Simulation summary

Ta2Ti2MoP5 in P-6m2 by PET-OMat-S (machine-learned potential) → volume per atom 15.4 Å3/atom
AlSiCN in P3m1, pressurized to 4 GPa by LAK → volume per atom 10.3 Å3/atom
Mn2OSe in Fdd2 by PBEsol (remark: doubtful: it relaxed to a cell whose proportions differ from the given one's by over 8%) → E_form -0.85 eV/atom
ordered Hf0.5Ti0.5Al in P4/mmm by r2SCAN+SOC → density of states within about 0.2 eV of the Fermi energy 0.723 states/eV per atom, mean magnitude of the group velocity on the Fermi surface 4.483 10⁵ m/s
Cs3Bi3Se5S in Cm by PBEsol (remark: doubtful) → ε(0) 31.5
YGe in P21/m by r2SCAN → density of states within about 0.4 eV of the Fermi energy 0.467 states/eV per atom, highest Γ-point phonon frequency of the simulation cell 209.0 cm-1
ordered Ge0.5Si4.5C in Pmm2, uniaxially strained by +1.6% along [100] by r2SCAN → maximum first-shell bond length around carbon 2.079 angstrom, mean ε_trans -0.381 %
VOs in Pm-3m by LDA → E_form -0.22 eV/atom
PbSi4C in Imm2, -3.6% strain along [010], no Poisson relaxation by r2SCAN → average nearest-neighbour interatomic distance 2.185 angstrom
ordered In0.5Ga0.5BiS in Cm by LDA → calculated smallest valence-to-conduction band gap at the same k-point 0.281 eV
CrPb2 in P6422 by PBEsol → spin polarization near E_F -3.47 %, largest single-site spin moment (m_max) 3.787 μ_B
Sr2SnO4 in Cmce, at 10 GPa by r2SCAN → minimum optical phonon frequency ω_min at the Γ point (imaginary modes negative) 53.75 cm-1
BeCd2Zn3Te6 in P3m1 by PBEsol → bulk modulus K 48 GPa
ordered Zn0.25Cd0.25Hg0.5Te in P-42m by PBEsol → minimum optical phonon frequency ω_min at the Γ point (imaginary modes negative) 19.17 cm-1, κ_l,avg (300 K) 1.738 W/(m K), basal-plane (⊥ c) lattice thermal conductivity at T = 300 K 1.832 W/(m K), directionally averaged lattice thermal conductivity at 300 K without isotope scattering 1.745 W/(m K)
Hf2TiAl in Fm-3m by HSE06 (remark: doubtful) → Hill shear modulus 51.81 GPa, Young's modulus E in the Hill approximation 135.1 GPa, elastic stiffness constant C11 145.4 GPa, elastic stiffness constant C12 99.66 GPa, elastic stiffness constant C44 88.71 GPa, Poisson's ratio from the Hill-averaged bulk and shear moduli 0.304
Zn3SSeTe in Cm by HSE06 → calculated smallest valence-to-conduction band gap at the same k-point 2.055 eV
ordered Mg0.5Zn0.5S0.75Te0.25 in R3m, (0001) plane strained biaxially by +0.75% by PBEsol+D3(BJ) → calculated smallest valence-to-conduction band gap at the same k-point 0.260 eV
ordered MgS0.5Te0.5 in R3m by MACE-MPA-0 (machine-learned potential) → minimum optical phonon frequency ω_min at the Γ point (imaginary modes negative) 30.35 cm-1
ZrTi2Ru in P4/mmm by WC (remark: doubtful: it includes the strain energy of another functional's geometry) → E_form -0.35 eV/atom
BeZn3STe3 in R3m by HSE06 → calculated band gap E_g 2.14 eV
RbPbSbBr2Cl4 in C2 by HSE06 → volume per atom 38.3 Å3/atom
CoSi in Immm, strained +1.12% in shear between [010] and [001] by HISS → density of states within about 0.2 eV of the Fermi energy 0.154 states/eV per atom, mean magnitude of the group velocity on the Fermi surface 6.153 10⁵ m/s, strain-induced change in total energy 0.676 meV atom⁻¹, shearing stress (τ) 1.766 GPa
wurtzite BeO by LDA → minimum optical phonon frequency ω_min at the Γ point (imaginary modes negative) 330.4 cm-1, ε_∞ (isotropic average) 3.101, n_avg (long-wavelength limit, mean over directions) 1.761, signed birefringence (n_ε − n_ω) 0.018 [experimental value: electronic permittivity 2.95 (square of refractive index), refractive index 1.719 (bromellite (wurtzite type), at 589 nm), size of the birefringence 0.015 (bromellite, at 589 nm)]
TiVCu2Ge4 in P4mm by r2SCAN → E_form -0.22 eV/atom